formula; symmetry; theory; volume [Å³/atom]
Ga₄Al₂PSb₄As; P1, #1; PET-OMat-S (machine-learned potential); 27.3
Sc3RuGa2Al3; P-62m; vdW-DF; 18.5
Ag₃Cu₂; P4/nmm, #129; DFT-r2SCAN; 15.0
Y₃Sc₂InN₆; Cmmm, #65; DFT-PBEsol; 13.1